Hf2AgCu intermetallic [P4/mmm] | rMS-RPBEl | volume per atom: 17.8 Å3/atom
Ba4Cu intermetallic [Pm-3m] | SevenNet-0 (machine-learned potential) (remark: without LO-TO splitting) | highest optical phonon frequency at Γ: 107 cm-1
Ta2TiVC4 (tantalum titanium vanadium carbide) [Pmm2] | WC | electronic DOS in a window of about ±0.2 eV centered on the Fermi energy: 0.863 states/eV per atom
CsBiS2 (cesium bismuth sulfide) [R-3m] | r²SCAN | volume per atom: 30.8 Å3/atom
ordered Ga0.625In0.375N [P3m1] | PET-OMAD-S (machine-learned potential) (remark: without LO-TO splitting) | highest optical phonon frequency at Γ: 685 cm-1
PdSnF6 (palladium tin fluoride) [R-3m] | HSE | electron effective mass m*: 0.59 m_e
MnPd2 intermetallic [Immm] | TPSS (remark: not the ground state; doubtful: it includes the strain energy of another functional's geometry) | E_form: -0.19 eV/atom
Al2Mg2S3Te2 [P-3m1], -0.8% biaxial strain in the (0001) plane | HSE06+D3 | lattice strain perpendicular to the (0001) planes: 0.292 %